Relaxed structures from a DFT study of interstitial H near the interface of Hf0.5Zr0.5O2/SiO2 on Si(001)

They can include metastable forms and reference structures, such as a clean host or a free molecule. Learned potentials proposed many of the starting structures, and made any amorphous part.

A periodic cell (H5Hf17O130Si122Zr16, charge +1), relaxed in r2SCAN:
290
Lattice="10.8885 0 0 0 10.8885 0 1.0861 -0.355 38.0228" pbc="T T T"
O 2.862 2.728 0.116
O 8.329 8.108 0.179
Si 4.039 3.855 0.283
Si 9.468 9.269 0.267
Si 1.603 1.73 0.411
Si 2.017 7.053 0.388
Si 4.115 9.387 0.417
Si 7.215 6.968 0.498
Si 7.519 1.8 0.574
Si 9.192 3.578 0.601
Si 0.252 8.151 1.547
Si 2.838 0.052 1.612
Si 8.492 0.02 1.718
Si 5.681 2.783 1.653
Si 3.041 5.462 1.724
Si 5.645 8.194 1.741
Si 0.114 2.765 1.847
Si 8.323 5.385 1.798
Si 4.28 1.38 2.978
Si 9.796 6.795 3.002
Si 1.542 9.534 3.002
Si 1.571 4.157 3.073
Si 4.356 6.804 3.131
Si 7.044 9.572 3.05
Si 9.797 1.296 3.194
Si 6.938 4.105 3.16
Si 5.64 0.029 4.387
Si 2.939 2.74 4.381
Si 8.361 2.707 4.443
Si 0.227 5.491 4.445
Si 2.925 8.191 4.39
Si 8.415 8.168 4.375
Si 5.659 5.469 4.539
Si 0.269 10.84 4.498
Si 1.618 1.375 5.796
Si 6.993 1.365 5.788
Si 4.263 4.083 5.808
Si 9.745 4.093 5.782
Si 1.581 6.847 5.789
Si 7.07 6.839 5.813
Si 4.296 9.545 5.77
Si 9.746 9.501 5.802
Si 8.373 -0.001 7.123
Si 0.226 2.731 7.141
Si 5.649 2.732 7.147
Si 2.922 5.474 7.144
Si 5.674 8.194 7.147
Si 2.963 0.02 7.169
Si 8.405 5.453 7.173
Si 0.217 8.162 7.172
Si 4.326 1.383 8.536
Si 9.728 1.364 8.487
Si 1.574 4.118 8.505
Si 7.012 4.085 8.509
Si 4.306 6.812 8.503
Si 9.757 6.811 8.55
Si 1.581 9.531 8.511
Si 7.039 9.55 8.517
Si 11.069 -0.016 9.844
Si 5.706 0.03 9.884
Si 8.361 2.71 9.866
Si 2.966 2.787 9.854
Si 5.66 5.449 9.875
Si 11.11 5.446 9.901
Si 2.962 8.182 9.87
Si 8.38 8.182 9.893
Si 1.571 1.384 11.095
Si 9.697 4.086 11.215
Si 1.597 6.824 11.236
Si 7.001 6.819 11.239
Si 4.362 9.541 11.212
Si 7.04 1.364 11.305
Si 4.331 4.108 11.29
Si 9.719 9.543 11.286
Si 2.976 0.088 12.424
Si 11.073 2.66 12.462
Si 2.978 5.517 12.626
Si 8.351 5.463 12.594
Si 5.691 8.188 12.645
Si 11.122 8.179 12.599
Si 8.344 -0.03 12.718
Si 5.692 2.734 12.68
Si 1.546 4.044 13.742
Si 1.678 9.61 13.776
Si 4.293 1.313 13.952
Si 9.795 1.332 13.964
Si 9.744 6.819 13.951
Si 7.028 4.126 14.058
Si 4.267 6.925 14.065
Si 7.011 9.489 14.171
Si 2.64 2.513 15.094
Si 10.954 5.193 15.097
Si 0.571 0.189 15.196
Si 8.747 2.985 15.227
Si 3.295 8.776 15.245
Si 5.864 5.779 15.331
Si 5.107 10.404 15.265
Si 8.248 7.855 15.47
O 1.583 1.392 15.655
O 9.866 4.097 15.729
O 7.073 6.773 15.813
H 0.856 5.826 16.178
O 3.085 3.314 16.444
O 8.202 2.228 16.578
O 11.214 10.255 16.608
H 5.38 -0.052 16.668
O 5.105 5.426 16.739
O 2.51 8.654 16.724
O 8.931 8.129 16.961
Si 1.304 9.366 17.561
Si 2.615 3.384 17.984
O 6.532 3.646 17.963
O 10.032 5.937 18.005
Si 7.889 2.773 18.062
O 1.096 3.997 18.111
Si 5.318 4.696 18.148
Si 9.796 7.532 18.195
O 11.248 8.25 18.276
O 2.68 1.91 18.63
O 9.269 3.49 18.589
O 3.849 4.212 18.674
Si 10.535 4.533 18.659
O 1.979 10.252 18.745
O 7.439 1.574 19.031
O 5.898 5.658 19.328
Si 2.082 0.755 19.565
O 9.018 7.779 19.64
O 0.584 1.26 19.969
O 6.642 10.111 19.984
O 10.791 4.847 20.231
Si 7.527 0.571 20.271
O 9.121 0.239 20.423
Si 6.4 5.255 20.81
O 2.946 0.568 20.92
O 7.855 4.608 21.05
Si 10.351 1.038 21.074
Si 9.227 8.033 21.227
H 1.186 7.485 21.273
Hf 6.032 8.852 21.333
O 5.355 4.177 21.476
O 6.41 6.724 21.536
O 10.531 8.857 21.557
O 7.106 1.194 21.695
O 3.31 5.725 21.654
Zr 9.739 4.492 21.806
O 4.155 8.243 21.817
O 10.019 2.433 21.904
O 9.345 6.63 22.1
O 1.603 7.59 22.136
O 7.921 8.669 22.052
O 2.912 3.123 22.194
Si 3.954 4.339 22.224
O 10.884 0.262 22.4
Si 3.149 7.139 22.377
O 5.367 10.303 22.61
Hf 3.181 1.041 22.814
O 11.332 4.812 23.15
Zr 11.517 9.329 23.258
O 2.532 9.925 23.292
Zr 7.613 6.662 23.375
Hf 6.591 0.86 23.582
O 4.921 1.967 23.621
O 1.576 1.804 23.709
O 6.485 5.035 23.845
O 3.861 4.615 23.871
Hf 10.416 1.573 23.998
O 8.413 1.98 24.037
O 8.88 4.876 23.955
O 3.345 7.215 24.023
O 5.875 7.634 24.08
Hf 1.866 3.819 24.186
Zr 4.444 9.218 24.185
O 11.506 7.822 24.669
Zr 10.442 6.003 24.786
O 8.76 7.474 24.838
O 10.649 10.626 24.798
O 6.253 10.153 24.926
Hf 5.062 5.931 25.031
O 3.709 0.312 25.067
Zr 7.52 3.626 25.066
O 11.008 3.096 25.282
O 1.421 5.472 25.484
O 6.594 1.68 25.59
Zr 4.556 2.207 25.794
O 2.71 3.002 25.917
O 5.591 4.032 25.956
Hf 2.153 7.302 26.081
O 3.705 8.75 26.072
O 6.734 6.262 26.345
O 3.775 6.05 26.545
O 8.633 9.752 26.579
O 9.818 5.995 26.665
Zr 6.823 10.631 26.827
O 1.466 0.78 26.903
Hf 8.318 7.584 26.851
O 1.261 9.108 26.916
Hf 10.525 10.44 26.882
O 8.014 3.745 26.96
Zr 3.018 10.459 26.971
O 9.939 1.476 27.086
Hf 0.937 2.722 27.206
O 4.723 0.843 27.381
O 6.531 8.774 27.616
Zr 6.517 4.915 27.951
O 1.897 6.859 28.098
O 9.961 7.923 28.115
O 7.303 1.128 28.244
O 10.408 3.92 28.255
O 2.268 3.738 28.37
Hf 8.896 2.501 28.469
O 4.922 3.624 28.461
Zr 3.368 5.453 28.561
O 8.034 6.176 28.601
Hf 9.966 5.851 28.843
O 5.225 6.381 28.905
O 2.771 9.699 28.942
O 10.611 10.334 28.938
Zr 11.716 8.502 29.069
Zr 5.625 1.868 29.283
O 0.91 1.86 29.408
O 7.313 3.468 29.467
Hf 5.785 8.314 29.465
O 5.425 10.453 29.702
O 3.738 1.485 29.94
O 11.09 6.914 30.197
Hf 2.352 2.94 30.279
O 9.266 1.874 30.351
O 2.911 5.073 30.436
O 7.39 8.182 30.456
Hf 3.623 10.346 30.592
Zr 10.894 0.486 30.688
O 9.556 4.679 30.792
O 4.417 8.456 30.955
O 0.902 9.354 30.979
O 5.841 2.517 31.315
Zr 7.925 3.252 31.505
O 1.978 0.861 31.668
O 1.044 3.672 31.713
Si 10.578 4.503 32.026
Si 7.719 8.4 32.025
O 3.495 3.349 32.144
O 7.076 4.96 32.145
O 2.404 7.204 32.334
O 9.182 7.841 32.28
Hf 11.173 7.858 32.252
O 9.883 0.118 32.391
O 7.477 9.954 32.374
Si 4.835 2.592 32.603
Zr 2.521 5.167 32.572
O 7.786 1.699 32.71
O 11.229 5.806 32.707
O 3.217 9.832 32.752
O 6.506 7.604 32.852
Si 8.399 0.244 33.023
O 4.286 1.098 32.959
O 4.736 5.948 33.039
Hf 4.064 7.949 33.048
Si 2.766 0.472 33.068
O 9.75 3.594 33.125
Si 6.384 5.95 33.19
O 5.443 3.321 33.925
O 11.199 8.726 34.019
O 1.938 0.774 34.381
O 2.439 5.216 34.519
O 8.235 0.059 34.637
O 7.197 5.834 34.592
Si 9.983 3.435 34.798
O 3.412 7.629 34.892
O 11.511 2.877 35.118
O 8.785 2.504 35.309
O 9.645 4.913 35.344
O 9.262 7.469 35.315
O 3.485 2.549 35.385
Si 1.959 1.953 35.516
Si 5.112 2.808 35.463
Si 2.444 6.475 35.547
Si 10.752 8.151 35.458
O 6.194 1.578 35.602
Si 8.497 6.06 35.562
Si 7.804 1.246 35.652
O 11.822 6.991 35.813
O 5.44 3.822 36.693
O 10.81 9.238 36.686
O 1.872 1.271 36.978
O 2.879 5.904 36.998
O 8.165 0.798 37.146
O 7.883 5.99 37.059
H 5.848 9.603 37.227
H 10.752 3.636 37.285
O 4.118 7.897 37.957

A periodic cell (H5Hf17O130Si122Zr16, net moment 1 μB), relaxed in r2SCAN:
290
Lattice="10.8885 0 0 0 10.8885 0 1.0861 -0.355 38.0228" pbc="T T T"
O 2.854 2.744 0.138
O 8.321 8.126 0.198
Si 4.032 3.871 0.281
Si 9.461 9.286 0.263
Si 1.593 1.746 0.412
Si 2.008 7.069 0.384
Si 4.11 9.405 0.424
Si 7.203 6.985 0.497
Si 7.51 1.813 0.572
Si 9.184 3.591 0.605
Si 0.244 8.166 1.544
Si 2.829 0.068 1.615
Si 8.485 0.035 1.717
Si 5.674 2.798 1.653
Si 3.031 5.477 1.722
Si 5.638 8.208 1.747
Si 8.312 5.398 1.798
Si 0.104 2.777 1.853
Si 4.274 1.393 2.979
Si 9.788 6.808 2.999
Si 1.533 9.546 3.002
Si 1.564 4.17 3.073
Si 4.346 6.816 3.133
Si 7.038 9.586 3.052
Si 9.787 1.308 3.197
Si 6.93 4.117 3.161
Si 5.632 0.04 4.388
Si 8.352 2.718 4.445
Si 2.932 2.751 4.382
Si 0.217 5.502 4.444
Si 2.915 8.201 4.391
Si 8.408 8.178 4.374
Si 0.26 -0.039 4.499
Si 5.649 5.479 4.54
Si 1.61 1.383 5.796
Si 6.984 1.374 5.789
Si 4.255 4.092 5.809
Si 9.737 4.102 5.781
Si 7.062 6.847 5.812
Si 1.572 6.856 5.789
Si 9.739 9.508 5.803
Si 4.288 9.554 5.77
Si 8.364 0.006 7.123
Si 0.217 2.738 7.141
Si 5.639 2.739 7.148
Si 2.913 5.481 7.144
Si 5.665 8.201 7.146
Si 2.954 0.027 7.169
Si 8.396 5.459 7.172
Si 0.209 8.168 7.173
Si 4.317 1.388 8.537
Si 9.721 1.368 8.486
Si 1.565 4.122 8.504
Si 7.004 4.09 8.509
Si 4.298 6.817 8.502
Si 1.574 9.537 8.511
Si 7.03 9.555 8.516
Si 9.748 6.815 8.55
Si 11.06 -0.013 9.844
Si 5.696 0.031 9.884
Si 8.351 2.712 9.864
Si 2.956 2.79 9.854
Si 11.101 5.448 9.9
Si 5.651 5.453 9.874
Si 2.954 8.187 9.87
Si 8.371 8.186 9.892
Si 1.564 1.385 11.097
Si 9.69 4.083 11.213
Si 1.589 6.826 11.234
Si 6.992 6.822 11.236
Si 4.354 9.542 11.216
Si 7.032 1.364 11.304
Si 4.32 4.112 11.289
Si 9.711 9.544 11.285
Si 2.966 0.088 12.428
Si 11.063 2.657 12.464
Si 2.968 5.52 12.625
Si 8.343 5.462 12.585
Si 5.683 8.187 12.648
Si 11.115 8.179 12.598
Si 8.335 -0.032 12.719
Si 5.68 2.733 12.675
Si 1.537 4.044 13.738
Si 1.669 9.608 13.78
Si 9.737 6.811 13.943
Si 4.285 1.315 13.954
Si 9.786 1.325 13.966
Si 7.018 4.126 14.043
Si 4.258 6.925 14.068
Si 7.007 9.483 14.173
Si 2.631 2.518 15.094
Si 10.943 5.187 15.097
Si 0.562 0.181 15.207
Si 8.727 2.98 15.218
Si 5.852 5.766 15.329
Si 3.288 8.778 15.252
Si 5.103 10.404 15.264
Si 8.245 7.839 15.468
O 1.571 1.394 15.633
O 9.849 4.091 15.708
O 7.06 6.765 15.796
H 0.845 5.819 16.178
O 3.058 3.316 16.444
O 8.158 2.225 16.551
O 11.225 10.26 16.62
H 5.38 -0.049 16.664
O 5.101 5.394 16.729
O 2.511 8.66 16.724
O 8.942 8.093 16.942
Si 1.309 9.365 17.586
Si 2.595 3.357 17.994
O 6.5 3.61 17.976
O 10.044 5.906 18.008
Si 7.862 2.738 18.056
O 1.075 3.963 18.123
Si 5.295 4.672 18.151
Si 9.803 7.502 18.194
O 11.244 8.236 18.248
O 2.692 1.878 18.612
O 9.245 3.462 18.554
O 3.822 4.202 18.667
Si 10.515 4.498 18.681
O 1.994 10.242 18.761
O 7.434 1.509 18.987
O 5.859 5.646 19.319
Si 2.115 0.744 19.6
O 8.992 7.748 19.605
O 0.617 1.258 19.978
O 6.674 10.053 19.963
Si 7.564 0.511 20.239
O 10.73 4.774 20.258
O 9.169 0.222 20.355
Si 6.351 5.229 20.805
O 2.981 0.585 20.944
O 7.799 4.528 20.966
Si 10.379 0.997 21.076
Si 9.219 7.99 21.196
Hf 6.014 8.802 21.318
O 5.326 4.155 21.485
O 6.398 6.675 21.541
O 10.467 8.873 21.523
O 7.183 1.149 21.661
Zr 9.602 4.418 21.793
O 3.303 5.708 21.79
O 10.026 2.399 21.898
O 4.147 8.216 21.892
O 9.304 6.573 22.041
O 7.904 8.611 22.035
O 2.89 3.127 22.25
Si 3.96 4.318 22.3
O 1.545 7.522 22.266
O 10.908 0.221 22.398
Si 3.066 7.159 22.446
H 0.994 5.639 22.495
O 5.446 10.243 22.592
Hf 3.199 1.057 22.883
O 11.445 4.935 23.022
Zr 0.683 9.185 23.165
O 2.557 9.912 23.287
Zr 7.634 6.687 23.387
Hf 6.658 0.818 23.549
O 5.044 1.944 23.476
O 1.536 1.775 23.752
O 8.964 4.832 23.911
O 6.548 5.044 23.893
Hf 10.425 1.507 24.003
O 8.434 1.975 24.02
O 3.95 4.525 23.964
O 3.4 7.191 24.11
O 5.914 7.634 24.083
Zr 4.448 9.207 24.158
Hf 1.942 3.713 24.294
O 11.473 7.795 24.739
O 10.626 10.587 24.804
Zr 10.445 5.972 24.888
O 8.766 7.445 24.873
O 6.24 10.151 24.932
O 3.717 0.348 24.992
Zr 7.535 3.592 25.082
Hf 5.09 5.952 25.066
O 10.974 3.169 25.244
O 6.592 1.694 25.544
O 1.445 5.476 25.491
Zr 4.51 2.287 25.585
O 5.629 4.069 26.025
O 2.648 3.038 26.064
Hf 2.174 7.337 26.076
O 3.708 8.808 26.078
O 6.712 6.331 26.393
O 3.797 6.072 26.582
O 8.596 9.782 26.599
O 9.802 5.991 26.726
Zr 6.755 -0.213 26.815
O 1.426 0.814 26.89
Hf 8.291 7.638 26.883
O 1.253 9.14 26.921
Hf 10.508 10.448 26.853
Zr 3.025 10.544 26.93
O 8.022 3.778 26.969
O 9.914 1.502 27.07
Hf 0.899 2.755 27.238
O 4.714 0.887 27.34
O 6.513 8.81 27.633
Zr 6.49 4.95 27.957
O 1.9 6.903 28.106
O 9.95 7.952 28.121
O 7.269 1.162 28.241
O 10.364 3.939 28.295
O 2.182 3.823 28.433
Hf 8.862 2.511 28.456
O 4.867 3.725 28.543
Zr 3.363 5.494 28.582
O 8.013 6.215 28.629
Hf 9.936 5.877 28.873
O 5.215 6.434 28.937
O 2.758 9.751 28.918
O 10.594 10.362 28.941
Zr 0.83 8.538 29.047
Zr 5.568 1.912 29.224
O 0.898 1.884 29.413
O 7.285 3.492 29.459
Hf 5.768 8.358 29.469
O 5.388 10.491 29.699
O 3.702 1.52 29.935
O 11.076 6.956 30.211
Hf 2.333 2.983 30.288
O 9.243 1.902 30.355
O 2.908 5.126 30.477
O 7.379 8.236 30.459
Hf 3.585 10.379 30.575
Zr 10.877 0.511 30.67
O 9.526 4.711 30.823
O 4.392 8.495 30.968
O 0.921 9.388 30.973
O 5.82 2.529 31.308
Zr 7.893 3.266 31.481
O 1.96 0.894 31.678
O 1.023 3.707 31.726
Si 10.556 4.534 32.047
Si 7.706 8.438 32.026
O 3.477 3.375 32.16
O 7.058 4.976 32.154
Hf 11.163 7.892 32.228
O 9.17 7.884 32.288
O 9.867 0.134 32.385
O 2.384 7.237 32.351
O 7.451 9.985 32.397
Si 4.822 2.614 32.595
Zr 2.503 5.198 32.567
O 7.778 1.733 32.728
O 11.209 5.841 32.722
O 3.196 9.86 32.771
O 6.498 7.629 32.851
Si 8.389 0.274 33.021
O 4.27 1.129 32.981
Hf 4.049 7.984 33.037
Si 2.751 0.5 33.069
O 4.724 5.98 33.052
O 9.746 3.62 33.154
Si 6.371 5.978 33.186
O 5.431 3.34 33.925
O 11.193 8.747 34.019
O 1.924 0.805 34.389
O 2.428 5.239 34.53
O 8.242 0.09 34.642
O 7.19 5.862 34.593
Si 9.975 3.464 34.812
O 3.408 7.661 34.903
O 11.502 2.906 35.15
O 8.781 2.535 35.344
O 9.255 7.494 35.33
O 3.477 2.571 35.41
O 9.637 4.938 35.373
Si 1.95 1.978 35.52
Si 5.104 2.829 35.456
Si 2.44 6.503 35.541
Si 10.749 8.173 35.451
O 6.189 1.602 35.613
Si 8.486 6.086 35.561
Si 7.8 1.272 35.652
O 11.82 7.022 35.834
O 5.432 3.838 36.698
O 10.796 9.261 36.689
O 1.864 1.29 36.987
O 2.874 5.926 36.999
O 7.864 6.02 37.061
O 8.15 0.81 37.151
H 5.847 9.621 37.236
H 10.757 3.658 37.298
O 4.113 7.915 37.971

A periodic cell (H5Hf17O130Si122Zr16, net moment 1 μB), relaxed in r2SCAN:
290
Lattice="10.8885 0 0 0 10.8885 0 1.0861 -0.355 38.0228" pbc="T T T"
O 2.859 2.735 0.144
O 8.323 8.118 0.205
Si 4.037 3.862 0.285
Si 9.466 9.274 0.266
Si 1.597 1.736 0.415
Si 2.012 7.055 0.381
Si 4.112 9.394 0.425
Si 7.209 6.972 0.501
Si 7.515 1.805 0.573
Si 9.189 3.584 0.607
Si 0.249 8.154 1.547
Si 2.833 0.059 1.619
Si 8.49 0.026 1.719
Si 5.679 2.79 1.657
Si 3.035 5.468 1.726
Si 5.641 8.198 1.748
Si 8.317 5.389 1.804
Si 0.109 2.768 1.855
Si 4.278 1.385 2.982
Si 9.793 6.8 3.005
Si 1.537 9.537 3.005
Si 1.567 4.162 3.076
Si 4.349 6.809 3.136
Si 7.041 9.578 3.053
Si 9.79 1.3 3.2
Si 6.933 4.109 3.166
Si 5.636 0.033 4.391
Si 2.935 2.744 4.385
Si 8.356 2.711 4.45
Si 0.222 5.495 4.449
Si 2.919 8.194 4.395
Si 8.411 8.172 4.378
Si 5.652 5.473 4.544
Si 0.263 10.842 4.502
Si 1.613 1.378 5.8
Si 6.987 1.368 5.794
Si 4.258 4.087 5.814
Si 9.74 4.097 5.786
Si 7.065 6.842 5.816
Si 1.575 6.85 5.794
Si 4.292 9.548 5.774
Si 9.741 9.504 5.807
Si 8.368 0.002 7.128
Si 0.22 2.733 7.146
Si 2.916 5.477 7.149
Si 2.958 0.023 7.173
Si 5.643 2.735 7.153
Si 8.4 5.455 7.177
Si 0.212 8.164 7.177
Si 5.668 8.197 7.152
Si 4.32 1.385 8.541
Si 9.723 1.366 8.493
Si 1.568 4.12 8.51
Si 7.006 4.088 8.515
Si 4.301 6.814 8.509
Si 1.576 9.534 8.516
Si 7.033 9.552 8.523
Si 9.751 6.813 8.555
Si 11.063 -0.015 9.85
Si 5.699 0.031 9.889
Si 8.354 2.712 9.872
Si 2.96 2.789 9.859
Si 11.104 5.447 9.906
Si 5.655 5.451 9.881
Si 2.956 8.184 9.876
Si 8.374 8.182 9.899
Si 1.566 1.385 11.1
Si 9.69 4.087 11.222
Si 1.591 6.824 11.241
Si 6.996 6.819 11.246
Si 4.357 9.542 11.22
Si 7.033 1.365 11.311
Si 4.324 4.11 11.296
Si 9.713 9.543 11.291
Si 2.97 0.089 12.43
Si 11.066 2.659 12.467
Si 2.971 5.518 12.632
Si 8.344 5.463 12.603
Si 11.116 8.178 12.604
Si 8.336 -0.031 12.723
Si 5.684 2.735 12.687
Si 5.685 8.188 12.653
Si 1.538 4.044 13.745
Si 1.672 9.611 13.779
Si 4.285 1.315 13.96
Si 9.787 1.33 13.967
Si 9.739 6.818 13.959
Si 7.019 4.127 14.066
Si 4.261 6.926 14.073
Si 7.006 9.487 14.18
Si 2.631 2.517 15.102
Si 10.948 5.191 15.104
Si 0.562 0.185 15.202
Si 8.736 2.979 15.233
Si 5.854 5.776 15.345
Si 3.286 8.778 15.252
Si 5.101 10.405 15.271
Si 8.245 7.853 15.484
O 1.573 1.391 15.647
O 9.857 4.093 15.718
O 7.066 6.772 15.808
H 0.854 5.822 16.181
O 3.066 3.321 16.447
O 8.19 2.217 16.573
O 11.208 10.25 16.607
H 5.377 -0.05 16.672
O 5.095 5.428 16.747
O 2.5 8.655 16.723
O 8.928 8.123 16.965
Si 1.298 9.366 17.574
O 6.514 3.632 17.936
Si 2.599 3.381 17.995
O 10.026 5.929 17.997
Si 7.872 2.76 18.065
O 1.08 3.995 18.111
Si 5.311 4.689 18.16
Si 9.79 7.521 18.21
O 11.243 8.242 18.269
O 2.669 1.901 18.618
O 9.254 3.484 18.568
O 3.837 4.209 18.672
Si 10.518 4.528 18.675
O 1.975 10.256 18.744
O 7.417 1.558 19.02
O 5.903 5.641 19.33
Si 2.084 0.755 19.582
O 9.015 7.77 19.642
O 0.586 1.257 19.974
O 6.643 10.087 19.965
O 10.767 4.842 20.237
Si 7.525 0.545 20.261
O 9.128 0.238 20.378
Si 6.401 5.246 20.823
O 2.959 0.573 20.92
O 7.851 4.585 21.034
Si 10.338 1.036 21.071
Si 9.218 8.029 21.238
H 1.169 7.514 21.275
Hf 6.011 8.845 21.337
O 5.347 4.174 21.478
O 6.418 6.712 21.54
O 10.529 8.85 21.544
O 7.122 1.167 21.683
O 3.294 5.709 21.667
O 4.128 8.211 21.668
Zr 9.722 4.489 21.835
O 10.008 2.434 21.887
O 9.33 6.625 22.101
O 1.59 7.581 22.14
O 7.917 8.669 22.051
O 2.91 3.12 22.198
Si 3.953 4.335 22.242
Si 3.15 7.15 22.347
O 10.849 0.255 22.399
O 5.365 10.276 22.602
Hf 3.196 1.046 22.833
O 11.315 4.817 23.148
Zr 11.517 9.33 23.258
O 2.53 9.919 23.27
Zr 7.598 6.671 23.395
Hf 6.597 0.848 23.578
O 4.953 1.97 23.577
O 1.565 1.804 23.706
O 3.86 4.61 23.887
O 6.466 5.038 23.858
Hf 10.408 1.577 24.002
O 8.407 1.983 24.026
O 8.862 4.88 23.961
O 3.357 7.244 23.99
O 5.866 7.643 24.065
Hf 1.86 3.826 24.187
Zr 4.431 9.245 24.233
O 11.493 7.84 24.67
Zr 10.431 6.011 24.79
O 8.756 7.489 24.84
O 10.653 10.637 24.802
O 6.256 10.154 24.929
O 3.719 0.316 25.012
Hf 5.05 5.94 25.048
Zr 7.476 3.614 25.076
O 10.985 3.118 25.271
O 1.413 5.502 25.47
O 6.586 1.686 25.578
Zr 4.491 2.17 25.781
O 2.653 3.058 25.931
O 5.579 4.063 26.012
Hf 2.134 7.335 26.097
O 3.701 8.755 26.096
O 6.716 6.306 26.349
O 3.749 6.074 26.553
O 8.633 9.764 26.586
O 9.819 6.024 26.672
Zr 6.803 -0.219 26.834
O 1.433 0.81 26.932
Hf 8.309 7.617 26.855
O 1.237 9.128 26.928
Hf 10.52 10.463 26.885
O 8.009 3.764 26.961
Zr 3.043 10.533 26.971
O 9.924 1.506 27.081
Hf 0.925 2.752 27.188
O 4.828 0.781 27.414
O 6.536 8.802 27.639
Zr 6.497 4.927 27.943
O 1.862 6.864 28.104
O 9.947 7.942 28.135
O 7.333 1.141 28.265
O 10.402 3.949 28.263
O 2.251 3.757 28.384
Hf 8.896 2.529 28.468
O 4.893 3.676 28.531
Zr 3.363 5.468 28.562
O 8.026 6.189 28.599
Hf 9.957 5.88 28.838
O 5.211 6.41 28.907
O 2.758 9.703 28.953
O 10.596 10.356 28.952
Zr 11.712 8.527 29.066
Zr 5.621 1.871 29.251
O 0.893 1.883 29.44
O 7.302 3.481 29.466
Hf 5.783 8.332 29.47
O 5.428 10.459 29.758
O 3.724 1.487 29.918
O 11.074 6.941 30.217
Hf 2.355 2.953 30.271
O 9.252 1.894 30.367
O 2.888 5.105 30.447
O 7.384 8.185 30.473
Hf 3.61 10.353 30.587
Zr 10.885 0.505 30.689
O 9.545 4.685 30.809
O 4.403 8.453 30.968
O 0.897 9.374 30.991
O 5.84 2.513 31.318
Zr 7.912 3.255 31.49
O 1.984 0.872 31.681
O 1.045 3.681 31.726
Si 10.575 4.508 32.032
Si 7.711 8.415 32.036
O 3.501 3.367 32.14
O 7.076 4.969 32.158
Hf 11.163 7.867 32.235
O 2.391 7.217 32.349
O 9.172 7.86 32.309
O 9.88 0.137 32.408
O 7.469 9.97 32.387
Si 4.836 2.605 32.599
Zr 2.511 5.178 32.558
O 7.782 1.721 32.738
O 11.221 5.814 32.716
O 3.225 9.845 32.774
O 6.502 7.618 32.871
Si 8.394 0.262 33.027
O 4.283 1.123 32.995
O 4.734 5.958 33.047
Hf 4.061 7.96 33.035
Si 2.769 0.484 33.075
O 9.758 3.599 33.145
Si 6.38 5.962 33.193
O 5.437 3.337 33.931
O 11.202 8.728 34.024
O 1.939 0.785 34.394
O 2.434 5.22 34.522
O 8.233 0.069 34.647
O 7.194 5.844 34.603
Si 9.984 3.445 34.804
O 3.416 7.639 34.902
O 11.509 2.887 35.147
O 8.791 2.515 35.339
O 9.264 7.474 35.338
O 3.483 2.561 35.414
O 9.644 4.918 35.366
Si 1.958 1.962 35.521
Si 5.109 2.821 35.46
Si 2.447 6.481 35.538
Si 10.758 8.153 35.455
O 6.193 1.595 35.617
Si 8.494 6.066 35.564
Si 7.803 1.258 35.653
O 11.828 7 35.837
O 5.436 3.83 36.703
O 10.806 9.242 36.693
O 1.87 1.277 36.989
O 2.883 5.909 36.998
O 7.878 5.997 37.067
O 8.154 0.802 37.154
H 5.849 9.611 37.238
H 10.76 3.652 37.3
O 4.115 7.905 37.972
